Crystal; Symmetry; System; Functional; Magnetic moment [μB/atom]
Mn3BiI3; Pm; on the lattice of Zn3BiI3; LDA; 2.0
BaLaMnO4; I4mm; -; PBEsol+SOC; 0.6